Computed values

Calculations on Mg4ZnO4(OH)2 (P-3m1, #164) with r2SCAN+rVV10 yield a Zn 3d orbital occupancy per atom of 9.9, a band center ε_3d − E_VBM of occupied Zn states of -4.23 eV, an O 2p orbital occupancy per atom of 5.4, a band center ε_2p − E_VBM of occupied O states of -2.53 eV, a H 1s orbital occupancy per atom of 0.3 and a band center ε_1s − E_VBM of occupied H states of -6.61 eV.
With r2SCAN, we obtain for BaYPt2Zn2 (P-3m1, #164) a G of 18.3 GPa, a modulus of elasticity in tension of 50.6 GPa, a ν of 0.38, a ρ_calc of 8.99 g cm⁻³, a bulk modulus of 69.1 GPa and a universal anisotropy factor AU of 0.32.
With r2SCAN, we obtain for ZnAl2GeN4 (I-42m, #121) a B/G of 1.71, a longitudinal wave velocity of 8.66 km/s, a shear-wave speed cs of 4.97 km/s, an average sound velocity of 5.52 km/s, a ΘD of 742 K and an amorphous limit of the lattice thermal conductivity of 2.1 W m⁻¹ K⁻¹.
With r2SCAN, we obtain for Zr2AuGa3 (Fmmm, #69) an unscreened Drude plasma energy of 2.82 eV, a minimum Drude plasma frequency over polarization directions of 1.98 eV, an energy of the lowest plasmon mode of 15.00 eV, a solar absorptance αs (opaque) of 46 %, a visible transmittance T_vis at a film thickness of 10 nm of 21 % and a hyperbolic bandwidth of 0.00 eV.
With HSE06, we obtain for AgMnIrO6 (P-31c) a calculated band gap in one spin channel of 0.68 eV.
With r2SCAN, we obtain for KY(NH2)4 (C2/c, #15) a K 3p orbital occupancy per atom of 6.0, a band center ε_3p − E_VBM of occupied K states of -12.50 eV, an Y 4d orbital occupancy per atom of 1.2, a band center ε_4d − E_VBM of occupied Y states of -2.17 eV, a N 2p orbital occupancy per atom of 4.4 and a band center ε_2p − E_VBM of occupied N states of -2.62 eV.
Calculations on YMg4S5 (I4/mmm, #139) with r2SCAN yield an Y 4d orbital occupancy per atom of 2.3, a S 3p orbital occupancy per atom of 5.3 and a normalized first moment of the occupied S 3p projected density of states about EF of -5.57 eV.
Calculations on MgRh4Zn2Sn (P4/mmm, #123) with r2SCAN yield a Rh 4d orbital occupancy per atom of 8.7, a normalized first moment of the occupied Rh 4d projected density of states about EF of -2.18 eV, a Zn 3d orbital occupancy per atom of 10, a normalized first moment of the occupied Zn 3d projected density of states about EF of -6.91 eV, a Sn 5s orbital occupancy per atom of 1.3 and a normalized first moment of the occupied Sn 5s projected density of states about EF of -8.47 eV.